Simulation summary

At the hybrid DFT (HSE06) level, Mg3ZnV2O8 (R-3m) (-2.4% uniaxial strain along [0001]) shows a net spin moment of 0.1 Bohr magnetons per atom.
At the DFT (r2SCAN) level, Zr2CoAs2 (P63/mmc) shows a net spin moment of 0.2 Bohr magnetons per atom.